First-principles data

intermetallic Ag4In5Ga2 in No. 2 by r²SCAN => worst-axis resistivity scaling figure of merit ρ0 × λ 15.4 ×10⁻¹⁶ Ω m²
intermetallic Co2Rh3Pt3 in No. 47 by r²SCAN => worst-axis resistivity scaling figure of merit ρ0 × λ 7.32 ×10⁻¹⁶ Ω m², spin polarization of the current 13 %